Q: What does DFT-PBEsol give for HfTiV3Mo2 (space group C2/m)?
A: The mean atomic volume is 15.1 Å^3/atom.